Within r²SCAN, HfWO₄ (Cmmm) (remark: doubtful: it includes the strain energy of another functional's geometry) is found to have an E_form of -2.74 eV per atom. VKSe₂ (R3m) was studied in PBE (remark: doubtful: it includes the strain energy of another functional's geometry), where its E_form equals -0.86 eV per atom. GaSc₃O₆ (R32) (R32 order with 50% unlike pairs) was studied in LDA, where its E_form equals -3.48 eV per atom. Al2AsSb (R3m) was studied in PBE+D3(BJ), where its E_form equals -0.21 eV per atom. HfTiSi2 (Pmn21) was studied in PBEsol (remark: doubtful: it includes the strain energy of another functional's geometry), where its E_form equals -0.86 eV per atom. Bi₂Ba₂Te₅ (P3̄m1) was studied in optB88-vdW, where its E_form equals -0.67 eV per atom. HfTiV2O8 (Cm) was studied in PBE (remark: doubtful: it includes the strain energy of another functional's geometry), where its E_form equals -2.84 eV per atom. Within PBE+U, NaFe3F10 (I-42m) is found to have an E_form of -2.55 eV per atom. PdNi₃ (Fm3̄m) was studied in PBEsol, where its E_form equals 0.13 eV per atom. Within PBE, BiNaS₂ (Cmmm) is found to have an E_form of -0.74 eV per atom. HfZr2CN2 (P3m1) was studied in PET-OMat-S (machine-learned potential), where its E_form equals -1.57 eV per atom. Hf2TiTe6 (P-3m1) was studied in r²SCAN (remark: doubtful: it includes the strain energy of another functional's geometry), where its E_form equals -0.93 eV per atom. Within PBE, half-Heusler SnAuMg is found to have an E_form of -0.45 eV per atom. Au₃PdSr₂Ge₄ (Ibam) (Ibam order with 50% unlike pairs) was studied in optB88-vdW (remark: doubtful: it includes the strain energy of another functional's geometry), where its E_form equals -0.54 eV per atom. Pb3Zr2S7 (I4/mmm) was studied in LDA (remark: doubtful: it includes the strain energy of another functional's geometry), where its E_form equals -1.10 eV per atom. Within revTPSS, Sc3InAlN5 (R3m) (remark: doubtful: it includes the strain energy of another functional's geometry) is found to have an E_form of -1.35 eV per atom. Within PET-MAD-S 1.6 (machine-learned potential), GaInPAs (R3m) is found to have an E_form of -0.41 eV per atom. Within LAK, PdPtSi₂ (Pmn2₁) (remark: doubtful: it includes the strain energy of another functional's geometry) is found to have an E_form of -0.44 eV per atom. Hg₅ZnP₂BiAs (Amm2) was studied in PBE, where its E_form equals 0.17 eV per atom. Al₃Ge₂ (P4/mbm) was studied in PET-OMat-S (machine-learned potential), where its E_form equals 0.17 eV per atom. Within PBEsol, LaIrPb3 (I4mm) is found to have an E_form of -0.08 eV per atom. Within PBEsol, ordered SnS₁.₂₅Se₀.₇₅ (R3m) is found to have an E_form of -0.39 eV per atom. Within PBE, VNiGe2Si2 (F222) is found to have an E_form of 0.02 eV per atom. Within r²SCAN, SnHfSe₄ (Imma) is found to have an E_form of -0.93 eV per atom.